Computed values

- In3PtLa (I4mm, #107), +1% biaxial strain parallel to (001): PET-OMAD-S (machine-learned potential) (remark: doubtful: it relaxed to a cell whose proportions differ from the given one's by over 8%) volume per atom 24.4 Å3/atom